Computed values

With GLLB-SC, we obtain for CdAs2 (I4122) (+2% biaxial strain in the (001) plane, other dimensions held) a computed band gap Eg of 0.29 eV. As measured, unstrained CdAs2 (I4122) has a band gap of 1.0 eV (approximate value, crystalline). Calculations on CeLaOs4 (#216) with PET-OMat-S (machine-learned potential) yield a ΔHf of -0.15 eV atom⁻¹. With DFT (PBE), we obtain for Hf3TaFe8 (P3m1) a ΔHf of -0.29 eV atom⁻¹. Calculations on matlockite-type BaFCl (P4/nmm) (+1% uniaxial strain along [110]) with AM05 yield a hole effective mass (harmonic mean over directions) of 1.579 mₑ, an E_strain of 0.299 meV per atom and a uniaxial stress (tension positive) of 0.460 GPa. Calculations on LaB6 (#221) (ε_biax = +3% in the (001) plane) with DFT (PBEsol) yield a crystal density of 4.539 g/cm^3, a nearest-neighbor distance averaged over all atoms of 1.886 Å, a distance from boron to the closest atom in its first coordination shell of 1.648 Å, a maximum first-shell B–neighbour separation r_max of 1.802 Å and an out-of-plane strain ε⊥ for the (001) orientation of -0.312 %. Experiment gives unstrained LaB6 (Pm-3m) a density of 4.73 g/cm³. With HSE06@PBE, we obtain for GaAlN2 (P3m1) (+2% biaxial strain in the (0001) plane, other dimensions held) a computed minimum vertical band gap of 3.885 eV. With PBE+D3(BJ), we obtain for NbMo3S8 (P-6m2) (-3% biaxial strain in the (0001) plane) an a-axis length of 3.089 Å, a c of 24.22 Å, a crystal density of 5.286 g/cm^3, a nearest-neighbor distance averaged over all atoms of 2.395 Å, a distance from niobium to the closest atom in its first coordination shell of 2.424 Å and a maximum first-shell Nb–neighbour separation r_max of 2.424 Å. Calculations on Cd2AsCl (#160) with SevenNet-l3i5+D3(BJ) (machine-learned potential) yield a mean atomic volume of 29.1 Å³/atom.